DFT results

bare Mo(110) surface, reaction Ru(tmm)(CO)3 → Ru(tmm)(CO)2* + CO* (Ru(tmm)(CO)3 = tricarbonyl(trimethylenemethane)ruthenium) at a full inhibitor layer of butylphosphonic acid (bound by BuPO3H2 → PC4H10O3* + ½ H2; 5.9 per nm²), 1.54 nm² supercell, gas pressure 10 Pa; transition-state theory on optB88-vdW//r²SCAN+rVV10 (remark: not checked against measurements; a surface atom is drawn up, over an unknown barrier; from a constrained structure, not a true saddle; its electronic state is in doubt; the inhibitors move aside, over an unknown barrier; with estimated vibrations); log k (base 10, k in s⁻¹) for the surface reaction from the adsorbed state at 250 °C: -85.7
amorphous Al2O3 with 7.2 OH per nm², reaction [C5H7O2]* + MoOCl4 → Cl* + [C5H7O2]MoOCl3* at a full inhibitor layer of acetylacetone (enol) (bound by Hacac + OH* → C5H7O2* + H2O; 3.6 per nm²), 1.11 nm² cell, gas at 10 Pa; transition-state theory on rev-vdW-DF2//r²SCAN+rVV10 (remark: not checked against measurements; a higher saddle may lie on the way; an unconfirmed saddle; one patch of a glass that a learned potential made; the adsorbed precursor is ionized, so this holds only at about one per cell; the slab has a lower form; with estimated vibrations); log k (base 10, k in s⁻¹) for the surface reaction from the adsorbed state at 400 °C: -11.0
amorphous HfO2 with 6.7 OH per nm², reaction [C2F3O2]* + HfCl4 → Cl* + [C2F3O2]HfCl3* at a full inhibitor layer of CF3COOH (bound by CF3COOH + OH* → C2O2F3* + H2O; 4.2 per nm²), less one molecule per cell,, 1.19 nm² cell, gas at 10 Pa; transition-state theory on optB88-vdW//r²SCAN+rVV10 (remark: not checked against measurements; an unconfirmed saddle; one patch of a glass that a learned potential made; with estimated vibrations); log k (base 10, k in s⁻¹) for the surface reaction from the adsorbed state at 250 °C: 5.8
bare Ru(0001) surface, reaction HfCp(NMe2)3 → Hf(C5H5)(NMe2)2* + NMe2* (HfCp(NMe2)3 = (cyclopentadienyl)tris(dimethylamido)hafnium) at a full inhibitor layer of methanesulfonic acid (bound by MeSO3H → CH3SO3* + ½ H2; 5.7 per nm²), 1.57 nm² supercell, gas pressure 10 Pa; transition-state theory on rev-vdW-DF2//r²SCAN+rVV10 (remark: not checked against measurements; a structure isn't fully relaxed; an inhibitor lifts off the surface, over an unknown barrier; from a constrained structure, not a true saddle; includes a rearrangement of the surface; its electronic state is in doubt; the inhibitors move aside, over an unknown barrier; with estimated vibrations); log k (base 10, k in s⁻¹) for the surface reaction from the adsorbed state at 250 °C: -32.2
amorphous SiO2 with 4.1 OH per nm², reaction O-[C3H9Si]* + Ru(acac)2(CO)2 → O-Ru(acac)(CO)2* + [C3H9Si]acac (Ru(acac)2(CO)2 = bis(acetylacetonato)dicarbonylruthenium) at a full inhibitor layer of (dimethylamino)trimethylsilane (bound by SiMe3(NMe2) + H* → SiC3H9* + C2H7N; 2.8 per nm²), 1.45 nm² cell, gas at 10 Pa; transition-state theory on ωB97M-V//r²SCAN+rVV10 (remark: not checked against measurements; from a constrained structure, not a true saddle; one patch of a glass that a learned potential made; the slab has a lower form; with estimated vibrations); log k (base 10, k in s⁻¹) for the surface reaction from the adsorbed state at 250 °C: -23.4
Si(100)-(2×1):H with one H per dimer atom, reaction Si-H* + HfCl4 → Si-Cl* + HfHCl3 at a full inhibitor layer of butylphosphonic acid (bound by BuPO3H2 + H* → PC4H10O3* + H2; 5.1 per nm²), less one molecule per cell,, 1.18 nm² supercell, gas pressure 10 Pa; transition-state theory on HSE06-D3(BJ)//r²SCAN+rVV10 (remark: not checked against measurements; with estimated vibrations); log k (base 10, k in s⁻¹) for the surface reaction from the adsorbed state at 250 °C: -3.3
β-phase Si3N4(0001) covered by 6.0 OH and 6.0 NH per nm², reaction N-H* + Hf(OtBu)4 → N-Hf(OtBu)3* + tBuOH (Hf(OtBu)4 = tetrakis(tert-butoxo)hafnium), 1.50 nm² supercell, gas pressure 10 Pa; transition-state theory on HSE06-D3(BJ)//r²SCAN+rVV10 (remark: r2SCAN+rVV10 missed its lab check on sticking probabilities; a higher saddle may lie on the way; the slab has a lower form; with estimated vibrations); log k (base 10, k in s⁻¹) for the surface reaction from the adsorbed state at 250 °C: -5.1
bare W(110) surface, reaction HfCp(OMe)3 → Hf(C5H5)(OMe)2* + OMe* (HfCp(OMe)3 = (cyclopentadienyl)trimethoxohafnium) at a full inhibitor layer of acetic acid (bound by AcOH → C2H3O2* + ½ H2; 7.4 per nm²), less one molecule per cell,, 1.48 nm² supercell, gas pressure 10 Pa; transition-state theory on rev-vdW-DF2//r²SCAN+rVV10 (remark: not checked against measurements; from a constrained structure, not a true saddle; the inhibitors move aside, over an unknown barrier; with estimated vibrations); log k (base 10, k in s⁻¹) for the surface reaction from the adsorbed state at 250 °C: -26.6
bare Cu(111) surface, reaction HfCpCl3 → HfCl3* + C5H5* (HfCpCl3 = trichloro(cyclopentadienyl)hafnium) at a full inhibitor layer of aniline (bound by aniline → C6H6N* + ½ H2; 5.4 per nm²), less one molecule per cell,, 1.48 nm² supercell, gas pressure 10 Pa; transition-state theory on optB88-vdW//r²SCAN+rVV10 (remark: not checked against measurements; the top may be a constrained point on the way into the layer; with estimated vibrations); log k (base 10, k in s⁻¹) for the surface reaction from the adsorbed state at 250 °C: -12.3
non-crystalline Ta2O5 with 4.7 surface OH groups per square nanometer, reaction O-H* + Ru(PhEt)(Et-chd) → O-Ru(Et-chd)(PhEt·H)* (Ru(PhEt)(Et-chd) = (1-ethyl-1,4-cyclohexadiene)(ethylbenzene)ruthenium), 1.27 nm² supercell, gas pressure 10 Pa; transition-state theory on optB88-vdW//r²SCAN+rVV10 (remark: r2SCAN+rVV10 missed its lab check on sticking probabilities; a lower path may exist; one patch of a glass that a learned potential made; the slab has a lower form; with estimated vibrations); log k (base 10, k in s⁻¹) for the surface reaction from the adsorbed state at 250 °C: 2.9
non-crystalline TiO2 with 4.1 surface OH groups per square nanometer, reaction O-H* + Ru(EtCp)(NC4H4) → O-Ru(NC4H4)* + EtCpH (Ru(EtCp)(NC4H4) = (ethylcyclopentadienyl)(pyrrolyl)ruthenium), 1.46 nm² supercell, gas pressure 10 Pa; transition-state theory on HSE06-D3(BJ)//r²SCAN+rVV10 (remark: r2SCAN+rVV10 missed its lab check on sticking probabilities; one patch of a glass that a learned potential made; the saddle may be that of another motion; with estimated vibrations); log k (base 10, k in s⁻¹) for the surface reaction from the adsorbed state at 250 °C: -7.5
non-crystalline InGaZnO4 with 6.9 surface OH groups per square nanometer, reaction O-[C3H9Si]* + HfCl4 → O-HfCl3* + [C3H9Si]Cl at a full inhibitor layer of (dimethylamino)trimethylsilane (bound by SiMe3(NMe2) + H* → SiC3H9* + C2H7N; 3.4 per nm²), 1.16 nm² supercell, gas pressure 10 Pa; transition-state theory on HSE06-D3(BJ)//r²SCAN+rVV10 (remark: not checked against measurements; one patch of a glass that a learned potential made; the slab has a lower form; with estimated vibrations); log k (base 10, k in s⁻¹) for the surface reaction from the adsorbed state at 250 °C: -7.4
hydroxylated monoclinic ZrO2(-111) facet bearing 4.5 bridging OH groups per square nanometer, reaction O-H* + MoCp2H2 → O-MoH(C5H5)2* + H2 (MoCp2H2 = bis(cyclopentadienyl)dihydridomolybdenum), 1.33 nm² supercell, gas pressure 10 Pa; transition-state theory on rev-vdW-DF2//r²SCAN+rVV10 (remark: this method missed its lab check on sticking probabilities; includes a rearrangement of the surface; with estimated vibrations); log k (base 10, k in s⁻¹) for the surface reaction from the adsorbed state at 250 °C: -5.4
amorphous Si2N2O surface terminated with 1.7 NH2, 3.4 OH and 3.4 NH groups per nm², reaction O-H* + Ru(tmm)(CO)3 → O-Ru(CO)3(tmm·H)* (Ru(tmm)(CO)3 = tricarbonyl(trimethylenemethane)ruthenium) at a full inhibitor layer of (dimethylamino)trimethylsilane (bound by SiMe3(NMe2) + H* → SiC3H9* + C2H7N; 2.5 per nm²), 1.18 nm² supercell, gas pressure 10 Pa; transition-state theory on HSE06-D3(BJ)//r²SCAN+rVV10 (remark: not checked against measurements; from a constrained structure, not a true saddle; its edge-sharing tetrahedra may be unusually reactive; one patch of a glass that a learned potential made; the slab has a lower form; with estimated vibrations); log k (base 10, k in s⁻¹) for the surface reaction from the adsorbed state at 250 °C: -24.5